Simulation summary

- Cd3BiCl3 [Pm]: PBEsol+D3(BJ) (remark: doubtful: the cells may differ in a second way, such as a distortion that only some of them made, so their differences needn't come from the stated change) mean electron mass 0.22 m_e
- Sn4Ge4SeSTe6 [Pm]: r2SCAN volume 29.0 Å³/atom
- CdGeCl4 [C2/m]: rev-vdW-DF2 (remark: without LO-TO splitting) top optical phonon 218 cm-1
- Cs2BaIrO4 [I-4m2]: PBEsol (remark: not the ground state) energy of formation -1.50 eV/atom
- AuTl5O2Se [P4/mmm]: WC density of states within about 0.2 eV of the Fermi level 0.238 states/eV per atom
- Mg2Ca2SiGe [Pmc2_1]: HSE06 calculated band gap 0.26 eV
- SnVS3Se [Pm]: r2SCAN+rVV10 mean distance from the V site to its 6 nearest neighbours 2.460 Å
- alpha-V2Zn2O7 [C2/c]: HSE06 calculated band gap 3.98 eV
- SnNa2MgSe4 [I-4]: TASK calculated smallest direct gap 3.219 eV
- Zn4PbTe5 [I4/mmm]: PBEsol energy of formation -0.13 eV/atom
- Mo2Al2RuC5 [R3m]: SevenNet-0 (machine-learned potential) energy of formation 0.27 eV/atom
- InGa2Al3As6 [P3m1]: MS-B86bl calculated band gap 0.38 eV